- Co$_2$Pt$_2$SiGe [#6]: BLYP magnetic moment per atom 0.18 μB/atom
- iridium palladium silicide (IrPdSi$_2$) [#25]: r²SCAN calculated energy band gap 0.00 eV